Simulation summary

4H-SiC(0001), with one OH on each top Si atom, reaction O-H* + InMe3 → O-InMe2* + CH4 (first ligand exchange), A_cell = 0.98 nm²; r2SCAN+rVV10 (remark: on the hexagonally stacked one of this polytype's two terraces); TS bond length of the new H-C bond: 1.53 Å; TS bond length of the new In-O bond: 2.48 Å; saddle-point distance R(O···H) of the bond broken in the reaction: 1.13 Å; saddle-point distance R(In···C) of the bond broken in the reaction: 2.41 Å; lower bound on the imaginary frequency of the transition state: 786 1/cm
hydroxylated rutile SnO2(110), with 4.7 terminal OH and 4.7 bridging OH per nm², reaction O-H* + ZnMe2 → O-ZnMe* + CH4 (first ligand exchange), 1.29 nm² cell; r2SCAN+rVV10 (remark: sensitive to the slab's thickness); d(H–C) at the TS (bond formed): 1.47 Å; d(Zn–O) at the TS (bond formed): 2.96 Å; transition-state interatomic distance of the O–H bond broken in the reaction: 1.18 Å; transition-state interatomic distance of the Zn–C bond broken in the reaction: 2.08 Å; lower bound on the imaginary frequency of the transition state: 861 1/cm
hydroxylated α-cristobalite SiO2(101) with 4.9 single silanols per nm², reaction O-Mn(C5H5)* + H2S → O-Mn(SH)* + CpH (co-reactant's ligand exchange; following O-H* + MnCp2 → O-Mn(C5H5)* + CpH; the grafted Mn is bonded to one O and one OH of the surface), in-plane supercell area 1.63 nm²; r2SCAN+rVV10 (remark: the reference surface isn't in its lowest form; the reference surface relaxed to a lower form); d(H–C) at the TS (bond formed): 1.59 Å; d(Mn–S) at the TS (bond formed): 2.50 Å; transition-state interatomic distance of the S–H bond broken in the reaction: 1.54 Å; length of the shortest of 5 scissile Mn–C bonds in the TS geometry: 2.29 Å; TS bond length r(Mn–C), longest of 5 bonds broken in the reaction: 3.25 Å; lower bound on the imaginary frequency of the transition state: 419 1/cm